orthorhombic AlGd3O6 (space group Cmc21) | r²SCAN | r2SCAN BTE mean free path Λ_50 at 50% thermal conductivity accumulation at 300 K 59.8 nm | four-phonon scattering rate of heat-carrying phonons normalized to their total rate at 300 K (Boltzmann equation, r2SCAN functional) 7.0 %
hexagonal In2SrAs2 (space group P63/mmc) | r²SCAN | r2SCAN BTE mean free path Λ_50 at 50% thermal conductivity accumulation at 300 K 33.8 nm | four-phonon scattering rate of heat-carrying phonons normalized to their total rate at 300 K (Boltzmann equation, r2SCAN functional) 7.2 %
rhombohedral IrMg3O6 (space group R-3) | r²SCAN | r2SCAN BTE mean free path Λ_50 at 50% thermal conductivity accumulation at 300 K 42.8 nm | four-phonon scattering rate of heat-carrying phonons normalized to their total rate at 300 K (Boltzmann equation, r2SCAN functional) 4.9 %
pyrochlore Ru2Lu2O7 | r²SCAN | r2SCAN BTE mean free path Λ_50 at 50% thermal conductivity accumulation at 300 K 42.7 nm | four-phonon scattering rate of heat-carrying phonons normalized to their total rate at 300 K (Boltzmann equation, r2SCAN functional) 13.0 %